First-principles data

Within LDA, the neutral palladium vacancy (VPd) in TaPd$_2$ (I4/mmm, tetragonal) is found to have a vacancy-induced change in total magnetic moment of 0.00 μB.
Within r2SCAN, the neutral copper vacancy (VCu) in YCu$_3$Au$_2$ (R3m, rhombohedral) is found to have a vacancy-induced change in total magnetic moment of 0.00 μB.
Within r2SCAN, the neutral cobalt vacancy (VCo) in CoRuSi$_2$ (P2$_1$, monoclinic) is found to have a vacancy-induced change in total magnetic moment of 1.9 μB.
The neutral tellurium vacancy (VTe) in BaLa$_2$ZnTe$_5$ (I4/mcm, tetragonal) was studied in r²SCAN+rVV10 (remark: unsure), where its vacancy-induced change in total magnetic moment equals 0.00 μB.
Within r²SCAN+rVV10, the neutral selenium vacancy (VSe) in Y$_3$Bi$_2$Se (P$\bar{3}$m1, trigonal) is found to have a vacancy-induced change in total magnetic moment of 0.00 μB.
A neutral Ga vacancy in CoIr3Ga4 (Im-3m) was studied in r2SCAN, where its vacancy-induced change in total magnetic moment equals -1.23 μB.
Within r2SCAN, the neutral oxygen vacancy (VO) in SnAs$_2$O$_7$ (P2$_1$/c, monoclinic) is found to have a vacancy-induced change in total magnetic moment of 0.00 μB.
Within r2SCAN, the neutral nitrogen vacancy (VN) in NaBeN (I4$_1$/acd, tetragonal) (remark: unsure) is found to have a vacancy-induced change in total magnetic moment of 0.00 μB.
The neutral oxygen vacancy (VO) in Hf$_3$SnO$_2$(AsO$_4$)$_4$ (Cm, monoclinic) was studied in r2SCAN, where its vacancy-induced change in total magnetic moment equals 0.00 μB.
A neutral C vacancy in Ti2V2GaAlC2 (P-6m2) was studied in r2SCAN, where its vacancy-induced change in total magnetic moment equals 1.9 μB.
The neutral magnesium vacancy (VMg) in Mg$_2$PtCu$_3$ (R$\bar{3}$m, rhombohedral) was studied in r2SCAN, where its vacancy-induced change in total magnetic moment equals 0.00 μB.
The neutral oxygen vacancy (VO) in layered α-LiAlO$_2$ was studied in HSE06, where its vacancy-induced change in total magnetic moment equals 0.00 μB.
The neutral platinum vacancy (VPt) in TaPt$_5$Zn (P4/mmm, tetragonal) was studied in PBEsol, where its vacancy-induced change in total magnetic moment equals 0.00 μB.
A neutral Sc vacancy in La4Sc4PS10Cl (P1) was studied in r2SCAN, where its vacancy-induced change in total magnetic moment equals 1 μB.
The neutral tellurium vacancy (VTe) in Sr$_5$As$_2$Te$_2$ (Cmcm, orthorhombic) was studied in r²SCAN+rVV10, where its vacancy-induced change in total magnetic moment equals 0.00 μB.
The V_Al^{0} defect in Al13 Mg1 Na1 Te20 (P1, #1) was studied in r²SCAN+rVV10, where its vacancy-induced change in total magnetic moment equals 0.99 μB.